According to PET-OMat-S (machine-learned potential), Nb10CoRh (space group C2/m) (-3% biaxial strain in the (100) plane) has a lowest optical phonon at the zone centre (negative if imaginary) of 67.10 cm⁻¹.

At the DFT (PBEsol) level, AgPt$_{7}$ (space group Fm$\bar{3}$m, No. 225) shows a lowest optical phonon at the zone centre (negative if imaginary) of 90.36 cm⁻¹.

According to r2SCAN meta-GGA, CdGeLi$_{2}$Se$_{2}$Te$_{2}$ (space group Fmm2, No. 42) ((010)-plane biaxial strain: +1%) has a lowest optical phonon at the zone centre (negative if imaginary) of 43.46 cm⁻¹.

At the DFT (PBEsol) level, N$_{4}$RuTa$_{3}$ (space group P$\bar{3}$m1, No. 164) shows a lowest optical phonon at the zone centre (negative if imaginary) of 94.83 cm⁻¹, a resistivity from phonons at 300 K (in the basal plane) of 49.26 μΩ cm, a resistivity from phonons at 300 K (along c) of 271.8 μΩ cm, an electron-phonon coupling constant λ of 1.114 and an electrons' mean free path at 300 K of 2.585 nm.

According to HSE06 hybrid DFT, BeCu2BrCl3 (space group Cm) has a lowest optical phonon at the zone centre (negative if imaginary) of 52.35 cm⁻¹.

At the HSE06 hybrid DFT level, YTiSi (space group P4/nmm) shows a lowest optical phonon at the zone centre (negative if imaginary) of 137.0 cm⁻¹.

At the DFT (PBEsol) level, stannite Cu2MnSnSe4 (space group I-42m) (-1% biaxial strain in the (001) plane) shows a lowest optical phonon at the zone centre (negative if imaginary) of 53.71 cm⁻¹.

According to HSE06 hybrid DFT, molybdenum phosphide (space group P6$_{3}$/mmc, No. 194) has a lowest optical phonon at the zone centre (negative if imaginary) of 122.2 cm⁻¹.

At the DFT (PBEsol) level, BaAg2Si2 (space group I4/mmm) (on the lattice of BaAg2Ge2) shows a lowest optical phonon at the zone centre (negative if imaginary) of 63.07 cm⁻¹.

At the HSE06 hybrid DFT level, Sr4AsI5 (space group C2/m) shows a lowest optical phonon at the zone centre (negative if imaginary) of 27.51 cm⁻¹.

At the SevenNet-l3i5 (machine-learned potential) level, Ti5In (space group P-62m) (-0.5% biaxial strain in the (0001) plane) shows a lowest optical phonon at the zone centre (negative if imaginary) of 60.16 cm⁻¹.

According to HISS+SOC, CuPd$_{2}$Sn (space group Fm$\bar{3}$m, No. 225) has a lowest optical phonon at the zone centre (negative if imaginary) of 128.9 cm⁻¹.

At the r2SCAN meta-GGA level, MgZnCdSnSe4 (space group I-4) shows a lowest optical phonon at the zone centre (negative if imaginary) of 42.61 cm⁻¹.

At the SevenNet-0 (machine-learned potential) level, CaPtGe (space group Imm2) (at 1.5 GPa) shows a lowest optical phonon at the zone centre (negative if imaginary) of 61.23 cm⁻¹.

At the DFT-LDA level, AuKTe (space group F$\bar{4}$3m, No. 216) shows a lowest optical phonon at the zone centre (negative if imaginary) of 42.30 cm⁻¹.

At the r2SCAN+D3(BJ) level, SSeSi (space group Ima2, No. 46) (pressure: 2 GPa) shows a lowest optical phonon at the zone centre (negative if imaginary) of 88.64 cm⁻¹.